At the r²SCAN level, the (010) face of TaNbCN (#8) (9.0 Å film) shows a work function Φ of 4.29 eV.
At the GGA-PBE level, the (10-10) face of HfZr2N3 (#164) (11.2 Å film) shows a surface energy per unit area of 2.38 J m⁻².
According to r²SCAN, the (111) face of Nb (#229) (12.3 Å film) has an electronic density of states near the Fermi level (within about 0.2 eV) of 1.052 states/eV per atom.
As measured, bulk ZnS (2H, P63mc) has a band gap of 3.91 eV (2 K, gap at Gamma). At the HSE06@PBE level, the (10-10) face of hexagonal ZnS (6.6 Å film) shows a calculated min. direct gap of 3.584 eV.
At the r²SCAN+D3(BJ) level, a nanosheet of GaTeCl (#58) (1 layer) shows an ionization energy of 6.83 eV.
At the PET-OMat-S (machine-learned potential) level, As substituting for Sn in AuSn4 (C2/c) (1 in 24) shows a substitution energy E_sub of 0.41 eV.
At the PET-OMat-S (machine-learned potential) level, neutral interstitial H (H_i) in ordered Ge0.375Si0.625 (#38) (32-atom cell, Si-rich) shows a ΔEf of 1.23 eV.
At the SCAN level, a neutral O interstitial in AlB2-type HfB2 (P6/mmm) (24-atom cell, B-rich) (remark: doubtful: it includes the strain energy of another functional's geometry) shows a ΔEf of 1.77 eV.